Simulation summary

Task: estimate the SevenNet-l3i5 (machine-learned potential) result for yttrium scandium titanium oxide (YScTi2O7) (C2) (+1% uniaxial strain along [100]).
Answer: volume 14.2 Å³/atom